Compound	Symmetry	System	Method	Remark	Fermi contact hyperfine constant of ⁷⁵As [MHz]	⁷⁵As dipolar hyperfine coupling A$_{dip}$ (A∥ = A$_{iso}$ + 2A_dip) [MHz]
zinc-blende GaAs	F-43m	O on As's site next to a vacancy of Ga, charge 0, spin 1, about Cs symmetry, nucleus: As with 3 Ga at 2.44 to 2.47 Å, 3.61 Å from the atom with the most spin	HSE06	the isotropic part lacks core polarization; in a test radical the isotropic part was over 25% off the all-electron value	261	59.6